DFT results

- amorphous In-Zn-O with In:Zn = 5:1, In atom (bonded to 5 O; 3.45 Å from the defect) at interstitial H (charge +1; as a hydroxyl; nearest metals Zn at 2.4 Å, In at 2.7 Å, In at 2.8 Å, In at 3.0 Å and In at 3.5 Å): r2SCAN (remark: not checked against measurements; a learned potential made the glass; without the cell's charged background, about 0.2 eV higher per unit of positive charge; with the core hole its sign may differ) initial-state In 1s binding-energy shift (relative to its element's mean in the defect-free film) -0.04 eV, initial-state In 1s binding-energy shift (relative to the same atom without the defect) 0.03 eV